rev-vdW-DF2 run on Si(111):H with one H on every atop site, band of the antisymmetric Mo-O stretch of O bonded to Mo (one mode per cell) at the reacting site after the step Si-H* + MoO2Cl2 → Si-MoO2Cl* + HCl, cell area 1.2 nm² (remark: the product may have lower forms) finished: harmonic vibrational frequency = 945 cm-1
r2SCAN meta-GGA run on bixbyite indium oxide in Ia-3, defect pair of a H interstitial defect and C incorporated on the O sublattice, charge -1, C1 symmetry, local vibrational mode: the 2nd highest of 4, a bend or wag of H across its bond to C finished: harmonic frequency = 922 cm-1
r2SCAN meta-GGA run on alpha-quartz silica, N incorporated on the O sublattice, charge +1, C1 symmetry, local vibrational mode: the only one, an asymmetric Si-N-Si stretch, in a phonon gap (remark: its lab check passed, but had no case like this; may lie within the host's longitudinal optical band) finished: harmonic frequency = 898 cm-1
HSE06 at r²SCAN's lattice run on gallium nitride (GaN), Si incorporated on the N sublattice, charge -1, C3v symmetry, local vibrational mode: the 2nd highest of 2, in a phonon gap (remark: its lab check passed, but had no case like this) finished: harmonic frequency = 513 cm-1
r2SCAN meta-GGA run on m-hafnium oxide, defect pair of a H interstitial defect and Ti incorporated on the Hf sublattice, charge +1, C1 symmetry, local vibrational mode: the 2nd highest of 2, a bend or wag of H across its bond to O finished: harmonic frequency = 969 cm-1
r²SCAN+rVV10 run on hydroxylated α-Al2O3(0001) surface with 15.3 bridging OH groups per nm², gain peak (mostly the antisymmetric C-H stretch of CH3 bonded to O) in the infrared difference spectrum (after less before, reacting groups only, field normal to the surface, 20 cm-1 line width) of the step O-H* + Hf(OMe)4 → O-Hf(OMe)3* + MeOH, cell area 1.4 nm² (remark: such values missed their lab check in r2SCAN+rVV10; the product may have lower forms) finished: harmonic vibrational frequency = 3003 cm-1
RPBE at r²SCAN's lattice run on zinc-blende GaAs in F-43m, As on Ga's site next to O on As's site, charge -1, Cs symmetry, local vibrational mode: the 2nd highest of 2 (remark: may depend on the cell's size and k-points) finished: harmonic frequency = 336 cm-1
rev-vdW-DF2 run on bare Mo(110), band of the Hf-Cl stretch of Cl bonded to Hf (one mode per cell) at the reacting site after the step HfCl4 → HfCl3* + Cl*, 1.1 nm² cell (remark: such values missed their lab check in r2SCAN+rVV10; the product may have lower forms) finished: harmonic vibrational frequency = 355 cm-1
r²SCAN+rVV10 run on AlN(10-10), with one NH2 on each top Al and one H on each top N, band of the torsion of CH3 bonded to N (mixed with the torsion of CH3 bonded to C; one mode per cell) at the reacting site after the step N-H* + Hf(NEtMe)4 → N-Hf(NEtMe)3* + HNEtMe, 0.9 nm² cell (remark: noisy force constants; the product may have lower forms; less sure, as it couples to atoms that were held) finished: harmonic vibrational frequency = 309 cm-1, harmonic wavenumber after deuteration (H → D) = 248 cm-1
PBEsol at r²SCAN's lattice run on 4H-SiC in P63mc, Sc on Si's site next to interstitial H, 4H polytype, charge -2, Cs symmetry, local vibrational mode: the highest of 3, mainly a stretch of Sc-H finished: harmonic vibrational frequency (96-site supercell, single k-point) = 1634 cm-1
ωB97X-D3(BJ) run on gaseous Au(N2)⁻, singlet, anion of: (dinitrogen)gold finished: harmonic vibrational frequency of mode 1 of 3 (ascending order) = 31 cm-1, harmonic vibrational frequency of mode 2 of 3 (ascending order) = 72 cm-1, harmonic vibrational frequency of mode 3 of 3 (ascending order) = 2496 cm-1
PBEsol at r²SCAN's lattice run on monoclinic gallium oxide, defect pair of an O self-interstitial and a H interstitial defect, charge +1, at a 3-fold site of O, C1 symmetry, local vibrational mode: the highest of 4, mainly a stretch of O-H (remark: rough, as the stretch pulls hard on its neighbours) finished: harmonic vibrational frequency (80-site supercell, single k-point) = 2470 cm-1
r²SCAN+rVV10 run on Ge(001)-(2×1) surface terminated with hydrogen except at the reaction site, band of the bend of GeH bonded to two Ge (the higher in wavenumber of 2 such; one mode per cell) at the reacting site after the step GeH3* → GeH* + H2(g) (at the two atoms of one dimer (Ge-GeH3 and Ge-H)), cell area 2.6 nm² (remark: the product may have lower forms) finished: harmonic vibrational frequency = 625 cm-1, harmonic wavenumber after deuteration (H → D) = 445 cm-1
r²SCAN+rVV10 run on β-Si3N4(0001) with 6.0 Si-H and 6.0 NH per nm², band of the bend of SiH bonded to three N (the lower in wavenumber of 2 such; 15 modes per cell), cell area 1.5 nm² (remark: such values missed their lab check in r2SCAN+rVV10) finished: intensity-weighted harmonic frequency ΣI_iω_i/ΣI_i = 856 cm-1, harmonic wavenumber after deuteration (H → D) = 648 cm-1
rev-vdW-DF2 run on hydroxylated monoclinic ZrO2(-111), with 2.3 terminal OH, 2.3 bridging OH and 2.3 H2O per nm², band of the rock of OH2 bonded to Zr (mixed with the wag of OH2 bonded to Zr; bend of OH bonded to two Zr; one mode per cell), 1.3 nm² cell (remark: such values missed their lab check in r2SCAN+rVV10) finished: harmonic vibrational frequency = 692 cm-1
ωB97X-D3(BJ) run on gaseous MoO2I⁻, triplet, anion of: iododioxomolybdenum finished: harmonic vibrational frequency of mode 1 of 6 (ascending order) = 116 cm-1, harmonic vibrational frequency of mode 2 of 6 (ascending order) = 118 cm-1, harmonic vibrational frequency of mode 3 of 6 (ascending order) = 179 cm-1, harmonic vibrational frequency of mode 4 of 6 (ascending order) = 321 cm-1, harmonic vibrational frequency of mode 5 of 6 (ascending order) = 917 cm-1, harmonic vibrational frequency of mode 6 of 6 (ascending order) = 988 cm-1